First-principles data

ωB97M-V//ωB97X-D3(BJ) gives dissociative ionisation of gas-phase C2H2 by electron impact, giving CH⁺, neutral CH and 2 outgoing electrons (parent molecule: acetylene) a minimum energy thermochemically required for the reaction at 0 K of 20.48 eV.

scalar-relativistic ωB97M-V predicts that the N–Bi pair (neutral atoms, isolated) (zero of energy at infinitely separated atoms, lowest electronic state obtained) (remark: not checked against measurements) has an E_int at R = 0.5 Å of 952.2 eV, an E_int at R = 0.6 Å of 538.2 eV and an E_int at R = 0.7 Å of 317.2 eV.

r2SCAN+rVV10 gives polar orthorhombic (Pca21) HfO2 with Lu on 12.5% of the cation sites and Nb on 12.5% of the cation sites (fully relaxed, single Hf24Lu4Nb4O64 SQS) an εr^S (static, mean) of 22.9, a κ along the long axis a (static, fixed strain) of 20.5, a b-axis static k value at fixed strain of 25.0 and an εc at fixed strain (static, polar axis) of 23.3.

r2SCAN+rVV10 gives the reaction Mg* + 2 Hhfac(g) → Mg vacancy holding 2 H + Mg(hfac)2(g) at a top Mg atom (originally bonded to 5 O) on adsorbate-free MgO(100) (in-plane supercell area: 1.41 nm2) (remark: this method missed its lab check on which materials etch) an overall reaction energy, normalized per atom removed of -0.41 eV.

r²SCAN gives an excess Mo atom in non-crystalline Ta2O5 (for q = +1, averaged over cells with only the lowest-energy site of each counted) (remark: a learned potential made the glass) a net Bader charge of Mo of 1.49 e and a total spin moment M_tot of 1 Bohr magnetons.

transition-state theory on rev-vdW-DF2//r2SCAN+rVV10 gives the reaction HfCl4 → HfCl3* + Cl* (dissociative adsorption) on bare α-quartz SiO2(0001), closed by siloxane bridges (1.44 nm² simulation cell) (remark: r2SCAN+rVV10 missed its lab check on barriers; a lower path may exist; may be largely strain; the saddle may be that of another motion) a log10 of the surface reaction rate constant in s⁻¹, starting from the adsorbed state, at 300 °C of -22.6 and a log10 of the surface reaction rate constant in s⁻¹, starting from the adsorbed state, at 400 °C of -17.4.

r2SCAN + Landauer transport predicts that the hcp Ru(0001) / 15.9 O atoms per nm² / fcc Rh(111) junction (listed from the bottom up, strained by up to 0.3%, close-packed rows parallel) (remark: this method missed its lab check on sharp joins of pure metals; an idealized interface; it has moments that may be an artifact) has a specific resistance of 0.804 fΩ m², an average electron reflection coefficient, incident from the bottom Ru of 56.0 %, a mean electron reflection probability for incidence from the upper Rh of 65.3 % and a ballistic Landauer conductance per unit area of 0.7543 ×10¹⁵ S/m².

rev-vdW-DF2 predicts that an ordered monolayer of the thiol C2H6S (R-SH → RS* + H*, R = ethyl, H* on a surface anion) on bare monoclinic ZrO2(-111) (4.51 molecules per nm², 2 per cell) (remark: this kind of calculation missed its lab check; protons moved, so the layer isn't quite the equation's product) has an adlayer thickness from the outermost atom of the uncoated surface to that of the adsorbates, disregarding hydrogen of 3.8 Å.

ωB97M-V//ωB97X-D3(BJ) gives gaseous CF4 (name: carbon tetrafluoride) a F 2p character of the vertically ionized orbital of 100 % and a root-mean-square orbital radius r_rms of the electron removed by vertical ionization of 1.5 Å.

ωB97X-D3(BJ) gives gaseous AsF3⁺ (doublet, cation of: arsenic trifluoride) a distance from central As to ligand F of 1.657 Å and a θ_F-As-F of 107 deg.

rev-vdW-DF2 predicts that Zn in place of one Si atom 4.5 Å below the Si-terminated hexagonal MoSi2(10-11) surface (remark: this method missed its lab check on pure metals) has a ΔE_sub (Zn from Zn(s), Si to Si(s)) of 0.88 eV.

PBEsol gives polar orthorhombic (Pca21) Hf0.5Zr0.5O2 ((101) film at +3% biaxial strain, one quasi-random Hf16Zr16O64 cell) (remark: not checked against measurements) a lattice constant a of 5.261 Å, a unit-cell dimension along the b axis of 5.185 Å and a c-axis lattice constant of 5.066 Å.